Calculated properties

We ran transition-state theory on r2SCAN+rVV10 on the reaction O-[C3H9Si]* + ZrCp(NMe2)3 → O-Zr(C5H5)(NMe2)2* + [C3H9Si]NMe2 (ZrCp(NMe2)3 = (cyclopentadienyl)tris(dimethylamido)zirconium) at a full inhibitor layer of (dimethylamino)trimethylsilane (bound by SiMe3(NMe2) + H* → SiC3H9* + C2H7N; 2.5 per nm²) on amorphous HfO2 with 6.7 OH per nm² (1.19 nm² cell, gas at 10 Pa) (remark: not checked against measurements; a higher saddle may lie on the way; a spectator ligand has slipped on or left its metal; from a constrained structure, not a true saddle; one patch of a glass that a learned potential made; with estimated vibrations) and found that its log10 of the site-normalized net reaction rate in s⁻¹ at 150 °C, with competing channels neglected is -31.3, its log10 of the site-normalized net reaction rate in s⁻¹ at 250 °C, with competing channels neglected is -26.4 and its log10 of the site-normalized net reaction rate in s⁻¹ at 350 °C, with competing channels neglected is -23.0.